Simulation summary

| Compound | Case | Method | Remark | dE_m/dε for in-plane biaxial strain, (001) plane (ε > 0 in tension) [meV/%] | Smallest signed change in migration barrier per unit tensile strain over all orientations, uniaxial stress along [100] [meV/%] | Maximum strain derivative of the migration barrier over orientations, uniaxial stress along [100] (tensile strain positive) [meV/%] |
|---|---|---|---|---|---|---|
| 4H-silicon carbide | migration of the manganese interstitial, path: the lowest for long-range travel within one plane, charge +2 | PBEsol | the supercell may bias an open shell's anisotropy; not checked against measurements | 35 | -3 | 40 |